DFT results

Calculations on a neutral vacant cadmium site ($\mathrm{Va_{Cd}}$) (site 3 of 3) in trigonal Cd$_{3}$HgTe$_{4}$ (P3m1) (32 atoms per supercell, pure elements as reference) with MACE-MPA-0 (machine-learned potential) yield a formation energy of 1.58 eV.
Experimentally, Pb0.8Sn0.2Te (alloy, Fm-3m) has a band gap of 0.21 eV (300 K, p-type, electrolyte contact, near-surface region, capacitance-voltage extrapolation). Calculations on tetragonal Pb$_{4}$SnTe$_{5}$ (I4/mmm) with HSEsol yield a theoretical smallest direct gap of 0.826 eV and a hole mass (harmonic mean over directions) of 0.129 m_e.
With GGA-PBEsol, we obtain for monoclinic Ca$_{2}$O$_{6}$PbSn (P2$_{1}$/c) an elastic Debye temperature of 451.2 K.
With LDA, we obtain for tetragonal Ag$_{4}$Ca$_{5}$Zn (P4/mmm) (remark: doubtful: it includes the strain energy of another functional's geometry) a formation energy of -0.29 eV per atom.
Calculations on YNi4P2 (P42/mnm) with r²SCAN yield a volume of 12.7 Å³ per atom.
With MACE-MPA-0 (machine-learned potential), we obtain for orthorhombic S$_{5}$Sc$_{8}$Se (Immm) a shear modulus (Hill average) of 45.73 GPa, a Young's modulus (Hill average) of 115.1 GPa, a highest zone-centre vibration of the computed cell of 327.2 cm⁻¹, an energy of mixing from Sc4S3 and Sc4Se3 in the Cmmm structure of 0.718 meV/atom, a Poisson's ratio (Hill average) of 0.259 and a longitudinal speed of sound in a polycrystal of 6.196 km/s.
Calculations on an iron substitutional on cobalt ($\mathrm{Fe_{Co}}$) in orthorhombic Ag$_{4}$Al$_{3}$Co (Pmm2) (site fraction 1/4) with GGA-PBEsol yield a density of states within about 0.4 eV of the Fermi level of 0.470 states/eV per atom, a spin polarisation near the Fermi level of -18.17 %, a net spin moment of the cell of 3.225 μB and a largest spin moment on one atom of 2.286 μB.
Calculations on orthorhombic BiSc$_{4}$Se$_{3}$ (Fmmm) with GGA-PBEsol yield a theoretical band gap of 0.00 eV.
Calculations on orthorhombic Ba$_{3}$CuIr$_{2}$Rh$_{3}$Sn$_{6}$ (F222) with r²SCAN yield a theoretical band gap of 0.00 eV.
Calculations on tetragonal Ag$_{3}$CoZr$_{4}$ (P4/mmm) with GGA-PBEsol yield a theoretical band gap of 0.00 eV.
With SevenNet-0 (machine-learned potential), we obtain for Al7InB2N4As6 (Pm) (remark: doubtful: it relaxed to a cell whose proportions differ from the given one's by over 8%) a shear modulus (Hill average) of 20.34 GPa, a Young's modulus (Hill average) of 52.84 GPa, a highest zone-centre vibration of the computed cell of 1006 cm⁻¹, an energy of mixing from In4BN2As3 and Al4BN2As3 in the R3m structure of -33.64 meV/atom, a Poisson's ratio (Hill average) of 0.299 and a longitudinal speed of sound in a polycrystal of 4.105 km/s.
With vdW-DF3-opt2, we obtain for a neutral Ar interstitial in Rh2Cd5 (Pbam) (28-atom cell, Rh-rich) (remark: doubtful: it includes the strain energy of another functional's geometry) a formation energy of 3.86 eV.